Computed values

1. YGaAl3N5 [Imm2], +1% biaxial strain in the (100) plane: PBE0 calculated minimum vertical band gap 3.946 eV
2. InGa4AsSb4 [R3m, rhombohedral]: r²SCAN DOS near E_F (about ±0.2 eV) 0.032 states/eV per atom
3. CoSbS [Pmn2_1, orthorhombic], same cell size and shape as CoAsS: TM DOS near E_F (about ±0.2 eV) 0.105 states/eV per atom
4. MgCdZnMoO6 [R3]: r²SCAN+D3(BJ)-ATM (remark: doubtful) conduction-band effective mass 1.58 m0
5. Mg3CdGe8 [R-3m]: PBEsol+D3(BJ) DOS near E_F (about ±0.4 eV) 0.259 states/eV per atom
6. TaVPt2 [P4/mmm, tetragonal]: GGA-PBEsol DOS near E_F (about ±0.4 eV) 0.738 states/eV per atom, ω_max(Γ) of the simulation cell 258.5 1/cm, energy relative to the composition-weighted average of VPt and TaPt in their P4/mmm forms -8.166 meV atom⁻¹
7. Pd2HfGe2 [I4/mmm, tetragonal]: PET-OMat-S (machine-learned potential) volume per atom 17.0 Å³ per atom
8. AgCuCdSiTe4 [I-4]: r²SCAN+rVV10 volume per atom 29.2 Å³ per atom
9. Be4TeO7 [F-43m, cubic]: GW (G0W0 from HSE06) calculated VBM–CBM gap 5.17 eV
10. InScO3 [Imma]: GW (G0W0 from r²SCAN) calculated VBM–CBM gap 2.84 eV
11. Zr3Cu2AuGa3Sn3 [P-1, triclinic]: LDA (remark: doubtful: it includes the strain energy of another functional's geometry) enthalpy of formation -0.42 eV atom⁻¹
12. BaBiS3 [Imma, orthorhombic]: GGA-PBEsol enthalpy of formation -0.92 eV atom⁻¹
13. Hg3SeTe2 [P-4m2, tetragonal]: r²SCAN lowest zone-centre optic mode frequency (negative when imaginary) 11.85 1/cm
14. Se [P42/mnm]: HSEsol calculated VBM–CBM gap 0.00 eV [experiment: Se (P3121): band gap 1.8 eV (0 K)]
15. W2IrRh [Cmmm, orthorhombic]: PET-MAD-S 1.6 (machine-learned potential) bulk modulus B 272 GPa
16. In5AlP6 [P-4m2]: GGA-PBEsol C13 55.14 GPa, C33 98.01 GPa, C44 44.98 GPa, Hill-averaged Poisson ratio 0.291, empirically estimated Vickers hardness 5.140 GPa, speed of sound (longitudinal, polycrystalline) 5.093 km s⁻¹